Simulation summary

DFT-HSE06 predicts that the (101) surface of tetragonal intermetallic NbAu2Zn3 in P4/mmm (8.3 Å thick film) has a computed band gap of 0.00 eV.

DFT-HSE06 predicts that the (010) surface of orthorhombic Sc5BiSe4 (scandium bismuth selenide) in Immm (8.3 Å thick film) has a computed band gap of 0.00 eV.

PBEsol+D3 gives monoclinic ordered Mg0.25Zn0.75Se0.5Te0.25S0.25 in Cm a computed band gap of 1.34 eV.

PBEsol+DMFT gives tetragonal intermetallic RhCo in P4mm a computed band gap of 0.00 eV.

DFT-r2SCAN predicts that the (110) surface of Sr2P2O7 in C2/m (5.7 Å film) has a computed band gap of 4.48 eV.

HSEsol predicts that the (100) surface of Ba2Au in I4/mcm (3.9 Å film) has a computed band gap of 0.00 eV.

B1WC gives orthorhombic intermetallic FeRu3Al12 in Amm2 a computed band gap of 0.68 eV.

DFT-PBEsol predicts that the (100) surface of monoclinic intermetallic PtPd6Au2 in C2/m (12.5 Å thick film) has a computed band gap of 0.00 eV.

HISS+SOC predicts that the (001) surface of monoclinic BiAlTe3 (bismuth aluminum telluride) in P21/m (21.4 Å thick film) has a computed band gap of 0.25 eV.

r²SCAN+D3(BJ) gives a sheet of BaRh2F12 in P-1 (2 layers) a computed band gap of 0.29 eV.

DFT-r2SCAN predicts that the (110) surface of monoclinic intermetallic Pd2Au3Sn2 in C2/m (9.8 Å thick film) has a computed band gap of 0.00 eV.

DFT-r2SCAN gives the (110) surface of tetragonal intermetallic W4Mo5 in I4/mmm (6.7 Å thick film) a computed band gap of 0.00 eV.

DFT-HSE06 gives the (001) surface of monoclinic ScBiO3 (scandium bismuth oxide) in P21/c (7.5 Å thick film) a computed band gap of 4.43 eV.

DFT-HSE06 gives the (110) surface of BaPdIn in P213 (10.1 Å film) a computed band gap of 0.00 eV.

MGGAC predicts that the (100) surface of monoclinic Rb2AuCuTe2 (rubidium gold copper telluride) in C2/m (8.0 Å thick film) has a computed band gap of 1.95 eV.

DFT-r2SCAN gives triclinic Al6B2N2AsP5 in P1 a computed band gap of 0.52 eV.

DFT-PBEsol predicts that the (100) surface of tetragonal intermetallic HfRuPdGa in I-4m2 (8.4 Å thick film) has a computed band gap of 0.00 eV.

DD-RSH-CAM gives Na2CdSnSe4 in I-42m a computed band gap of 2.58 eV.

HSE06+D3(BJ) gives a freestanding sheet of rhombohedral ThOI2 in R3m (N = 2 layers) a computed band gap of 2.47 eV.

HSEsol gives the (11-20) surface of trigonal ordered Rb0.5K2.5As in P3m1 (8.7 Å thick film) a computed band gap of 0.21 eV.

TASK predicts that tetragonal LiHg2GaTe4 (lithium mercury gallium telluride) in I-42m has a computed band gap of 1.40 eV.

HISS predicts that the (11-20) surface of rhombohedral ordered Hg0.75Zn0.25Te in R3m (4.5 Å thick film) has a computed band gap of 2.42 eV.

DFT-HSE06 gives stannite Zn2CuGaS4 a computed band gap of 2.61 eV.

DFT (LDA) predicts that the (001) surface of monoclinic ordered In0.5Al0.5Se in C2/c (7.4 Å thick film) has a computed band gap of 1.35 eV.